According to DFT (PBEsol), LaCoNiAs2 in I-4m2 (-3% uniaxial strain along [001], other dimensions held) has an electronic density of states near the Fermi level (within about 0.2 eV) of 0.837 states/eV per atom, a spin polarisation near the Fermi level of -39.37 %, a max. atomic spin moment m_s of 0.421 μ_B, a total energy per atom referenced to zero strain of 6.572 meV/atom and a uniaxial stress σ (positive in tension) of -4.782 GPa.
At the r²SCAN+rVV10 level, ordered Sc0.6In0.4N in #166 shows a V/N of 11.8 Å3/atom.
At the DFT (PBEsol) level, Rh3InBa2O8 in #160 shows an elastic constant C44 of 5.17 GPa, a maximum phonon frequency at Γ (simulation cell) of 584.5 cm⁻¹ and a Hill-averaged Poisson ratio of 0.412.
According to OFR2, BiSnIn2Cu in #156 has an electronic density of states near the Fermi level (within about 0.2 eV) of 0.525 states/eV per atom.
At the DFT (PBEsol) level, AlGaIn3P5 in #8 (remark: doubtful) shows a ⟨ε_∞⟩ of 10.46 and a directionally averaged long-wavelength refractive index of 3.234.
According to rev-vdW-DF2+U, YSbV2O8 in I-4m2 has a hole effective mass (harmonic mean over directions) of 1.617 m_0.
At the r2SCAN meta-GGA level, orthorhombic CsPbBr3 in Pnma (-1.2% uniaxial strain along [100]) (remark: without LO-TO splitting) shows an ω_max(Γ) of 148 cm⁻¹.
At the r2SCAN meta-GGA level, AlGa2ScN4 in #10 shows a bulk modulus K of 239 GPa.
According to r²SCAN+D3(BJ), PdTa2 in #129 has an electronic density of states near the Fermi level (within about 0.2 eV) of 0.772 states/eV per atom.
At the PBE0 level, Tl3La3Se2STe3 in #8 shows a computed band gap E_g of 2.61 eV.
According to r2SCAN meta-GGA, CaGe4O9 in #5 has a V/N of 12.1 Å3/atom.
According to vdW-DF, Pd3NbMg2 in #123 (biaxially strained by -1% in the (100) plane) has an electronic density of states near the Fermi level (within about 0.2 eV) of 0.442 states/eV per atom, a total energy per atom referenced to zero strain of 2.064 meV/atom and a mean in-plane stress (negative in compression) of -1.987 GPa.
At the r²SCAN+D3(BJ) level, Sn3TiO8 in #71 shows a formation energy from the elements of -2.25 eV per atom.
At the optB88-vdW level, L11 PdPt shows a lowest optical phonon frequency at Γ (imaginary shown as negative) of 98.09 cm⁻¹.
According to DFT (PBEsol), CdAg2GeSe2Te2 in #42 has a V/N of 28.4 Å3/atom.
At the r2SCAN meta-GGA level, Ca5AsP7 in #8 shows a mass density of 2.758 g/cm^3, a mean nearest-neighbour distance of 2.460 Å, a unit-cell parameter a of 6.955 Å, a cell parameter along the b axis of 11.93 Å, a c-axis length of 7.512 Å and a cell angle beta (conventional cell) of 108.1 °.